First-principles data

Compound; Case; Theory; Remark; Vacuum-level shift upon adsorption (vs. the adsorbate-free surface) [eV]
SiO₂ (amorphous, 4.1 surface OH per nm²); reacted NH (turned into NH2 (with H from the slab, on O)), adsorption density 0.69 nm⁻²; r²SCAN on r²SCAN+rVV10 geometries; "one small patch, and a learned potential made the glass; the surface is metastable, as it has a lower form; other products may be lower"; -0.03